First-principles data

C10H16Ga2 (space group P21/c) by r²SCAN+rVV10 -> formation energy -0.04 eV/atom
CrFeRuSi (space group F-43m) by DFT-r2SCAN -> formation energy -0.26 eV/atom
monoclinic TlCaFeCl5 (space group C2/c) by r²SCAN+U+rVV10 -> formation energy -1.73 eV/atom
monoclinic Gd3Sc2S7 (space group Cm) by DFT-r2SCAN -> formation energy -2.31 eV/atom
tetragonal Pt4Zn3Ga (space group I4/mmm) by DFT-r2SCAN -> formation energy -0.64 eV/atom
V2O2(CN2) (space group P-3m1) by DFT-r2SCAN -> formation energy -1.41 eV/atom
cubic Sr2NbWO6 (space group Fm-3m) by r²SCAN+U -> formation energy -2.93 eV/atom
Ni2AuAl2 (space group P4/mbm) by DFT-r2SCAN -> formation energy -0.47 eV/atom